We ran DD-RSH-CAM on an aluminum interstitial in lead zirconate titanate 50/50 (Pb$_{2}$ZrTiO$_{6}$) (space group R3m, #160) (remark: a lower state may be missing; this method missed its lab check) and found that its (2+/3+) CTL above the VBM is 3.28 eV and its (2+/3+) CTL below the CBM is 1.10 eV.

We ran HSE06 hybrid DFT on a magnesium interstitial in c-elemental silicon (ground-state structure at each charge state q) and found that its (+/2+) CTL above the VBM is 0.91 eV, its pressure coefficient of ε(+2/+1) − E$_{V}$ is -10 meV/GPa and its pressure coefficient of the energy separation from the (+2/+1) level up to the CBM is -8 meV/GPa. In the lab, Si (Fd-3m) shows a defect level below the conduction band of 0.11 eV (for Mg, double donor, first level, interstitial Mg, absorption and ESR).

We ran r2SCAN meta-GGA on a titanium-for-hafnium substitution in hafnium(IV) silicate (HfSiO$_{4}$) (space group I4$_{1}$/amd, #141) (ground-state structure at each charge state q) (remark: not checked against measurements) and found that its acceptor ionization energy (-/0) is 3.40 eV, its pressure coefficient of ε(0/-1) − E$_{V}$ is 36 meV/GPa and its pressure coefficient of the energy separation from the (0/-1) level up to the CBM is -11 meV/GPa.

When Ga on Si's site next to a vacancy of Si in zinc-blende SiGe (space group F-43m) (an ordered alloy, net spin 0 μB at charge -1 and 1 μB at charge -2) is calculated with HISS (remark: the same atoms are lower as another defect; the spin is unsure; the pair isn't bound at some charges; this method missed its lab check), the (2-/-) CTL above the VBM is 0.84 eV and the (2-/-) CTL below the CBM is 0.51 eV.

When atomic molybdenum adsorbed on suspended monolayer 2H-MoS$_{2}$ subjected to 2% equibiaxial tension is calculated with dielectric-dependent range-separated hybrid r2SCAN (remark: the same atoms are lower as another defect; such values missed their lab check), the (0/+) CTL above the VBM is 1.47 eV, the donor ionization energy (0/+) is 0.76 eV, the ε(+1/0) − E$_{vac}$ is -5.03 eV, the acceptor ionization energy (-/0) is 2.03 eV, the (-/0) CTL below the CBM is 0.21 eV and the ε(0/-1) − E$_{vac}$ is -4.47 eV.

When a gold-for-gallium substitution in β-gallium sesquioxide (ground-state structure at each charge state q) is calculated with HSE06 hybrid DFT (remark: not checked against measurements), the (+/2+) CTL above the VBM is 1.39 eV, the pressure coefficient of ε(+2/+1) − E$_{V}$ is 10 meV/GPa and the pressure coefficient of the energy separation from the (+2/+1) level up to the CBM is 36 meV/GPa.

When a carbon-for-antimony substitution in rhombohedral diantimony tritelluride is calculated with r2SCAN+rVV10 with HSE06 band edges (remark: an unsure finite-size correction; spin-orbit coupling matters here, and is left out; a charge may not be stable; this method missed its lab check), the (0/+) CTL above the VBM is 0.10 eV, the donor ionization energy (0/+) is 0.33 eV, the acceptor ionization energy (-/0) is 0.23 eV and the (-/0) CTL below the CBM is 0.20 eV.

We ran HISS on Cu on Si's site in 4H-SiC (space group P63mc) (on the hexagonal site of Si, net spin 2 μB at charge +1 and 3 μB at charge 0) (remark: the spin is unsure; this method missed its lab check) and found that its (0/+) CTL above the VBM is 0.16 eV and its donor ionization energy (0/+) is 3.52 eV.

When Sc on Ga's site next to a vacancy of N in wurtzite GaN (space group P63mc) (net spin 1 μB at charge 0 and 2 μB at charge -1) is calculated with HISS (remark: the spin is unsure; this method missed its lab check), the acceptor ionization energy (-/0) is 3.53 eV and the (-/0) CTL below the CBM is 0.53 eV.

We ran rev-vdW-DF2 on C on S's site in free-standing monolayer 1T-SnS2 (remark: the same atoms are lower as another defect; such values missed their lab check) and found that its (0/+) CTL above the VBM is 0.93 eV, its donor ionization energy (0/+) is 0.56 eV and its ε(+1/0) − E$_{vac}$ is -6.02 eV.

We ran DD-RSH-CAM on a sodium-for-hafnium substitution in t-hafnium(IV) oxide and found that its (3-/-) CTL above the VBM is 2.28 eV and its (3-/-) CTL below the CBM is 5.04 eV.

We ran HSE06 hybrid DFT on a boron-for-magnesium substitution in B1 magnesium monoxide (remark: the host's gap may be too narrow; this method missed its lab check) and found that its (0/+) CTL above the VBM is 5.71 eV, its donor ionization energy (0/+) is 0.83 eV, its acceptor ionization energy (-/0) is 6.24 eV and its (-/0) CTL below the CBM is 0.30 eV.

We ran HSE06 hybrid DFT on an antimony-for-aluminum substitution in ordered Sc$_{0.125}$Al$_{0.875}$N (space group Cm, #8) (alloy with ordered site occupancy, 2a crystallographic site with 4 adjacent nitrogen atoms, 1.91 Å away on average) (remark: a charge may not be stable; the host's gap may be too narrow) and found that its acceptor ionization energy (-/0) is 4.28 eV, its (-/0) CTL below the CBM is 1.10 eV, its (2-/-) CTL above the VBM is 4.36 eV and its (2-/-) CTL below the CBM is 1.02 eV.

We ran dielectric-dependent range-separated hybrid r2SCAN on Mo at the Te position paired with a vacancy of Te across the layer in a free-standing 2H-MoTe$_{2}$ monolayer (remark: such values missed their lab check) and found that its (+/2+) CTL above the VBM is -0.19 eV, its (+/2+) CTL below the CBM is 2.09 eV, its ε(+2/+1) − E$_{vac}$ is -5.59 eV, its (0/+) CTL above the VBM is 0.53 eV, its donor ionization energy (0/+) is 1.38 eV and its ε(+1/0) − E$_{vac}$ is -4.87 eV.

When interstitial Al in rutile TiO2 (space group P42/mnm) is calculated with r2SCAN with HSE06 band edges + a polaron self-interaction correction (remark: a lower state may be missing; the host's gap is unsure), the (2+/3+) CTL above the VBM is 3.21 eV and the (2+/3+) CTL below the CBM is 0.17 eV.

We ran r2SCAN+rVV10 on Sc_Mo in free-standing monolayer 2H-MoSe$_{2}$ (remark: such values missed their lab check) and found that its (2-/-) CTL above the VBM is 1.60 eV, its (2-/-) CTL below the CBM is -0.03 eV and its ε(-1/-2) − E$_{vac}$ is -3.98 eV.

We ran DD-RSH-CAM on an aluminum interstitial in tetragonal perovskite barium metatitanate (remark: the perfect host is probably unstable at 0 K; a lower state may be missing; this method missed its lab check) and found that its (2+/3+) CTL above the VBM is 4.05 eV and its (2+/3+) CTL below the CBM is 0.30 eV.

We ran dielectric-dependent range-separated hybrid r2SCAN on In on Sn's site in free-standing monolayer SnSe (puckered) (remark: one charge is never the lowest in HSE06 (negative U); such values missed their lab check) and found that its (0/+) CTL above the VBM is 0.92 eV, its donor ionization energy (0/+) is 1.27 eV, its ε(+1/0) − E$_{vac}$ is -4.16 eV, its acceptor ionization energy (-/0) is 0.90 eV, its (-/0) CTL below the CBM is 1.29 eV and its ε(0/-1) − E$_{vac}$ is -4.18 eV.

We ran r2SCAN meta-GGA on interstitial Ir in α-quartz SiO2 (space group P3221) (net spin 0 μB at charge -1 and 1 μB at charge -2, in a metastable form at charge -2) (remark: one charge would lose its carrier to a band; this method missed its lab check) and found that its (2-/-) CTL above the VBM is 6.88 eV and its (2-/-) CTL below the CBM is -0.27 eV.

We ran r2SCAN meta-GGA on a nitrogen vacancy paired with an oxygen-for-nitrogen substitution in beta-trisilicon tetranitride (ground-state structure at each charge state q) (remark: the pair may not be bound; its two charges lie on unlike sites or axes; not checked against measurements) and found that its (0/2+) CTL above the VBM is 1.39 eV, its pressure coefficient of ε(+2/0) − E$_{V}$ is 5 meV/GPa and its pressure coefficient of the energy separation from the (+2/0) level up to the CBM is 9 meV/GPa.

We ran r2SCAN+rVV10 on Re on Hf's site beside a vacancy of S in free-standing monolayer 1T-HfS2 (remark: such values missed their lab check) and found that its acceptor ionization energy (-/0) is 1.43 eV, its (-/0) CTL below the CBM is 0.19 eV and its ε(0/-1) − E$_{vac}$ is -5.28 eV.

When Nb substituting for Hf in free-standing monolayer 1T-HfSe$_{2}$ is calculated with dielectric-dependent range-separated hybrid r2SCAN (remark: depends on the cell's size; such values missed their lab check), the (2-/-) CTL above the VBM is 1.86 eV, the (2-/-) CTL below the CBM is 0.19 eV and the ε(-1/-2) − E$_{vac}$ is -4.63 eV.

We ran r2SCAN with HSE06 band edges on a ruthenium-for-aluminum substitution in CuAu-ordered Ga$_{0.5}$Al$_{0.5}$As (space group P$\bar{4}$m2, #115) (alloy with ordered site occupancies) (remark: less sure for a partly filled d or f shell; a charge may not be stable) and found that its (2-/-) CTL above the VBM is 1.74 eV and its (2-/-) CTL below the CBM is 0.10 eV.

When the N-for-O substitution in amorphous In-Ga oxide with 1 In to every 2 Ga (4-site mean, nearest neighbours of the replaced O: 2 In, 1 Ga) is calculated with HSE06 hybrid DFT (remark: a learned potential made the glass; not checked against measurements, and a related check on crystals missed), the (-/+) CTL above the VBM is 1.82 eV.

We ran rev-vdW-DF2 on an adatom of Zr on free-standing monolayer 1T-ZrSe2 (remark: a carrier spreads over the cell; such values missed their lab check) and found that its (+/2+) CTL above the VBM is -0.05 eV, its (+/2+) CTL below the CBM is 0.51 eV and its ε(+2/+1) − E$_{vac}$ is -5.82 eV.

When substrate-free 1L-InSe with one adsorbed Pd atom is calculated with dielectric-dependent range-separated hybrid r2SCAN (remark: a charge is only barely stable; such values missed their lab check), the acceptor ionization energy (-/0) is 3.11 eV, the (-/0) CTL below the CBM is 0.07 eV and the ε(0/-1) − E$_{vac}$ is -3.83 eV.

We ran r2SCAN+rVV10 on C at the S position paired with a vacancy of S across the layer in a free-standing 2H-WS$_{2}$ monolayer (remark: such values missed their lab check) and found that its (0/+) CTL above the VBM is -0.27 eV, its donor ionization energy (0/+) is 2.25 eV, its ε(+1/0) − E$_{vac}$ is -6.23 eV, its acceptor ionization energy (-/0) is 1.74 eV, its (-/0) CTL below the CBM is 0.23 eV and its ε(0/-1) − E$_{vac}$ is -4.21 eV.

When a substitutional silver atom in cubic diamond (carbon) is calculated with DD-RSH-CAM (remark: less sure for a partly filled d or f shell), the (+/2+) CTL above the VBM is 0.58 eV, the (+/2+) CTL below the CBM is 4.98 eV, the (0/+) CTL above the VBM is 1.60 eV, the donor ionization energy (0/+) is 3.96 eV, the acceptor ionization energy (-/0) is 3.58 eV and the (-/0) CTL below the CBM is 1.98 eV.

When an adatom of Y on free-standing monolayer h-BN is calculated with dielectric-dependent range-separated hybrid r2SCAN (remark: such values missed their lab check), the (+/2+) CTL above the VBM is 0.56 eV, the ε(+2/+1) − E$_{vac}$ is -7.28 eV, the (0/+) CTL above the VBM is 3.99 eV and the ε(+1/0) − E$_{vac}$ is -3.85 eV.

We ran HISS on a silicon-for-zirconium substitution in monoclinic zirconium(IV) oxide (N↑ − N↓ equivalent to 1 μB at q = -1 and 0 μB at q = -2) (remark: this method missed its lab check) and found that its (2-/-) CTL above the VBM is 5.68 eV and its (2-/-) CTL below the CBM is 0.46 eV.

We ran r2SCAN+rVV10 + spin-orbit coupling on a vanadium atom replacing one tungsten atom in a freestanding 2H-phase WSe$_{2}$ monolayer biaxially stretched by 2% (remark: a carrier spreads over the cell; such values missed their lab check) and found that its acceptor ionization energy (-/0) is 0.38 eV, its (-/0) CTL below the CBM is 0.78 eV and its ε(0/-1) − E$_{vac}$ is -4.78 eV.

When N on O's site in InGaZnO4 (space group P2/m) (with its cations ordered, on the O site with 2 Ga + 2 Zn neighbours at a mean 1.99 Å, net spin 2 μB at charge +1 and 1 μB at charge 0, in a metastable form at charge 0) is calculated with r2SCAN meta-GGA (remark: one charge is never the lowest (negative U); this method missed its lab check), the (0/+) CTL above the VBM is 0.16 eV and the donor ionization energy (0/+) is 1.63 eV.